Simulation summary

cubic InP (space group F4̄3m, no. 216), substitutional In on the P site at the P core of the undissociated 60° dislocation, Burgers vector 1/2⟨110⟩, line along ⟨110⟩, glide plane (111), core structure: glide set, with a 5/7 ring and a single period, one defect per 16.7 Å of line by DFT-r2SCAN (remark: not checked against measurements) → transition level above the bulk valence band (+1/0, in the bulk) 0.49 eV, transition level above the bulk valence band (0/-1, in the bulk) 0.75 eV
SiC (space group P63mc), B on C's site at the C core of the basal 30° Shockley partial, 4H polytype, Burgers vector 1/3⟨1-100⟩, line along ⟨11-20⟩, glide plane (0001), core structure: glide set, with its core atoms paired along the line, one defect per 12.3 Å of line by DFT-r2SCAN (remark: not checked against measurements) → transition level above the bulk valence band (0/-1, at the core) 0.92 eV, transition level above the bulk valence band (0/-1, in the bulk) 0.35 eV
cubic GaAs (space group F4̄3m, no. 216), V_Ga at the Ga core of the 90° Shockley partial dislocation, Burgers vector 1/6⟨112⟩, line along ⟨110⟩, glide plane (111), core structure: glide set, with the double-period reconstruction, one defect per 16.0 Å of line by HSE06 on r²SCAN geometries (remark: not checked against measurements; includes the potential of a charged line, which depends on the cell) → transition level above the bulk valence band (+1/-1, at the core) 0.95 eV
hexagonal GaN (space group P6₃mc, no. 186), As substituting for N at a c-type threading screw dislocation (TSD), screw dislocation, b = [0001], line parallel to b, lowest-energy core configuration found, 1 defect per 10.4 Å of dislocation length by DFT-r2SCAN (remark: not checked against measurements) → transition level above the bulk valence band (+2/+1, at the core) 1.08 eV, transition level above the bulk valence band (+1/0, at the core) 1.42 eV, transition level above the bulk valence band (+1/0, in the bulk) 0.07 eV
cubic Ge (space group Fd3̄m, no. 227), substitutional Cu on the Ge site at the 30° Shockley partial dislocation, Burgers vector 1/6⟨112⟩, line along ⟨110⟩, glide plane (111), core structure: glide set, with its core atoms paired along the line, one defect per 16.1 Å of line by DFT-r2SCAN (remark: not checked against measurements) → transition level above the bulk valence band (0/-1, in the bulk) 0.06 eV, transition level above the bulk valence band (-1/-2, in the bulk) 0.25 eV
cubic GaP (space group F4̄3m, no. 216), Mn_Ga at the P core of the 30° Shockley partial dislocation, Burgers vector 1/6⟨112⟩, line along ⟨110⟩, glide plane (111), core structure: glide set, with its core atoms paired along the line, one defect per 15.4 Å of line by DFT-r2SCAN (remark: not checked against measurements; includes the potential of a charged line, which depends on the cell) → transition level above the bulk valence band (0/-1, at the core) 0.42 eV
cubic Si (space group Fd3̄m, no. 227), F_i at the 90° Shockley partial, Burgers vector 1/6⟨112⟩, line along ⟨110⟩, glide plane (111), core structure: glide set, with the double-period reconstruction, one defect per 15.4 Å of line by DFT-r2SCAN (remark: not checked against measurements) → transition level above the bulk valence band (+1/-1, at the core) 0.43 eV, transition level above the bulk valence band (+1/-1, in the bulk) 0.56 eV
hexagonal AlN (space group P6₃mc, no. 186), oxygen on the nitrogen sublattice at a threading mixed dislocation with b = 1/3⟨11-23⟩, b = 1/3⟨11-23⟩, line direction [0001], slip plane (11̄00), lowest-energy core found, one defect every 10.0 Å along the line by DFT-r2SCAN (remark: not checked against measurements) → transition level above the bulk valence band (+1/-1, at the core) 3.10 eV, transition level above the bulk valence band (+1/-1, in the bulk) 4.61 eV